DFT results

Q: What does harmonic transition-state theory on rev-vdW-DF2 give for the reaction Ru(EtCp)(dmpd)* + O* → Ru(cyclo[C(CH2CH2)CHCHCHCH])(dmpd)* + OH* on Ru(10-11) (dmpd: 2,4-dimethylpentadienyl) (remark: this method missed its lab check on barriers; an adsorbate's ring lies on the surface, and has nearly left its metal)?
A: The log10(k_rev/s⁻¹) at 300 °C, per site at unit coverages is -24.6.

Task: estimate the harmonic transition-state theory on optB88-vdW//rev-vdW-DF2 result for the reaction Ni(tmeda)Cl2* + SiH3* → Ni(tmeda)Cl* + SiH3Cl* on Ni/Si-terminated NiSi(010) (axes b < a < c) (tmeda: tetramethylethylenediamine) (remark: the same calculation in rev-vdW-DF2 missed its lab check on barriers; the path may rise further; only an estimate, as no saddle converged).
Answer: log10(k_rev/s⁻¹) at 300 °C, per site at unit coverages 8.0

Q: What does harmonic transition-state theory on RPBE//rev-vdW-DF2 give for the reaction RhCp(CO)2* + O* → RhCp(CO)* + CO2* on Rh(111) (remark: an adsorbate's ring lies on the surface, and has nearly left its metal; a lower path, on which other bonds change too, may exist)?
A: The log10(k_rev/s⁻¹) at 300 °C, per site at unit coverages is 1.5.

Q: What does harmonic transition-state theory on RPBE//rev-vdW-DF2 give for the decomposition of Si3H8* into SiH3SiHSiH3* and H* over Si-terminated C54 TiSi2(111) with N(CH3)2 preadsorbed at 3.7 × 10¹⁴ cm⁻² (1.36 nm² of surface per periodic cell) (remark: the surface itself rearranges; the layer rearranges into a higher form than its reference, and a lower one may exist)?
A: The log10(k_rev/s⁻¹) at 300 °C, per site at unit coverages is 9.0.

Task: estimate the harmonic transition-state theory on rev-vdW-DF2 result for the decomposition of chemisorbed or physisorbed CH2N to surface-bound CH2 and N on Si/Ti-terminated Ti5Si3(0001) (remark: this method missed its lab check on barriers; the program warned about an electronic state; an adsorbed atom has sunk below the surface).
Answer: log10(k_rev/s⁻¹) at 300 °C, per site at unit coverages -21.2

Q: What does harmonic transition-state theory on RPBE//rev-vdW-DF2 give for the reaction SiH4* + Cl* → SiH3* + HCl* on Ir(111) precovered with 7.8 Cl per nm² (1.03 nm² cell) (remark: a bond is so stretched that an adsorbate may be little more than its pieces; the layer rearranges into a higher form than its reference, and a lower one may exist; an adsorbed state may be short-lived; the search may have missed a lower arrangement of the layer; only an estimate, as no saddle converged)?
A: The log10(k_rev/s⁻¹) at 300 °C, per site at unit coverages is 0.3.

Q: What does harmonic transition-state theory on r2SCAN+rVV10//rev-vdW-DF2 give for the reaction Cu(C2H5)* + H* → Cu* + C2H6* on Al/Cu-terminated η2-CuAl(001) (axes b < c < a) (remark: the same calculation in rev-vdW-DF2 missed its lab check on barriers)?
A: The log10(k_rev/s⁻¹) at 300 °C, per site at unit coverages is 5.7.

Task: estimate the harmonic transition-state theory on optB88-vdW//rev-vdW-DF2 result for Si3H8* → SiH3SiHSiH3* + H*, Co/Si-terminated CoSi(100), 0.6 iPr-dad nm⁻² precoverage (1.56 nm² cell, iPr-dad: 1,4-diisopropyl-1,4-diazabutadiene) (remark: the same calculation in rev-vdW-DF2 missed its lab check on clean surfaces' barriers).
Answer: log10(k_rev/s⁻¹) at 300 °C, per site at unit coverages 5.8 and log10(s_r) at 300 °C, with s_r the reactive sticking coefficient without blocking by the layer 0.0